Task: estimate the r2SCAN result for GaAg3Ba4 (space group Pmm2).
Answer: resistivity times mean free path along worst axis 91.5 ×10⁻¹⁶ Ω m²

Task: estimate the r2SCAN result for Ga4Zn3AgLa2 (space group P-4m2).
Answer: resistivity times mean free path along worst axis 22.8 ×10⁻¹⁶ Ω m²

Task: estimate the r2SCAN result for AlGa2PdCa (space group Imm2).
Answer: resistivity times mean free path along worst axis 12.3 ×10⁻¹⁶ Ω m²

Q: What does r2SCAN give for Au2Y2Si3 (space group Cmcm)?
A: The resistivity times mean free path along worst axis is 57.6 ×10⁻¹⁶ Ω m².

Task: estimate the r2SCAN result for CuNi4Co2 (space group R-3m).
Answer: resistivity times mean free path along worst axis 12.9 ×10⁻¹⁶ Ω m² and spin polarisation of current 41 %

Task: estimate the r2SCAN result for CuCo2 (space group P-3m1).
Answer: resistivity times mean free path along worst axis 9.16 ×10⁻¹⁶ Ω m² and spin polarisation of current 59 %

Q: What does r2SCAN give for Rh4Hf3Y (space group R-3m)?
A: The resistivity times mean free path along worst axis is 23.5 ×10⁻¹⁶ Ω m².

Task: estimate the r2SCAN result for Ni2EuAs2 (space group I4/mmm).
Answer: resistivity times mean free path along worst axis 14.6 ×10⁻¹⁶ Ω m²

Task: estimate the r2SCAN result for AlTi2 (space group Pnma).
Answer: resistivity times mean free path along worst axis 42.6 ×10⁻¹⁶ Ω m²

Q: What does r2SCAN give for Zr4Nb2Ge3C3 (space group C2/c)?
A: The resistivity times mean free path along worst axis is 29.0 ×10⁻¹⁶ Ω m².

Task: estimate the r2SCAN result for PtBe12 (space group I4/mmm).
Answer: resistivity times mean free path along worst axis 25.8 ×10⁻¹⁶ Ω m²

Q: What does r²SCAN+rVV10 give for SrLa3Y2Te6 (space group C2/m)?
A: The resistivity times mean free path along worst axis is 26.4 ×10⁻¹⁶ Ω m².